{"formula": "orthorhombic LaTiCuSi", "sg": "No. 63", "case": "nonmagnetic calculation", "xc": "r²SCAN", "calculated band gap [eV]": 0.0}
{"formula": "orthorhombic AgZrNSe(010)", "sg": "No. 31", "xc": "r²SCAN", "ionization potential [eV]": 4.7}
{"formula": "SrNb2", "sg": "Fd-3m", "xc": "r²SCAN", "largest atomic moment [μB]": 0.77, "magnetisation [T]": 0.00, "size of the spin polarisation at Fermi level [%]": 0.00, "lead of parallel spins over the best other order [meV per magnetic atom]": -9}
{"formula": "tetragonal WGe2", "sg": "No. 139", "xc": "r²SCAN", "formation energy [eV/atom]": 0.1}
{"formula": "tetragonal MoCoPd3P5", "sg": "No. 129", "xc": "r2SCAN+rVV10", "formation energy [eV/atom]": -0.2}
{"formula": "tetragonal TiTa2Cr6", "sg": "No. 141", "xc": "r²SCAN", "shear modulus [GPa]": 91, "Young's modulus [GPa]": 244}
{"formula": "BiCoO3", "sg": "Cc", "xc": "r2SCAN+U", "formation energy [eV/atom]": -1.2}
{"formula": "triclinic MgReO3", "sg": "No. 2", "case": "nonmagnetic calculation", "xc": "r2SCAN+U", "volume [Å³/atom]": 10}
{"formula": "triclinic Li4MoO5", "sg": "No. 2", "xc": "HSE", "calculated least direct gap [eV]": 4.26}
{"formula": "monoclinic In2SiSe5", "sg": "No. 14", "xc": "r2SCAN+rVV10", "volume [Å³/atom]": 29}
{"formula": "orthorhombic Y7B", "sg": "No. 63", "xc": "r²SCAN", "volume [Å³/atom]": 30}
{"formula": "rock-salt MgS", "sg": "Fm-3m", "xc": "r²SCAN", "magnetic moment [μB/atom]": 0.0}
{"formula": "MgSb2S4", "sg": "C2/m", "xc": "r2SCAN+rVV10", "shear modulus [GPa]": 15, "Young's modulus [GPa]": 37}
{"formula": "triclinic LaBi2ScO6", "sg": "No. 1", "xc": "r2SCAN+rVV10", "volume [Å³/atom]": 15}
{"formula": "tetragonal Hg2SnSiAs4", "sg": "No. 82", "xc": "r2SCAN+rVV10", "bulk modulus [GPa]": 64}
{"formula": "rhombohedral MgGaZrN3", "sg": "No. 160", "xc": "r²SCAN", "formation energy [eV/atom]": -1.2}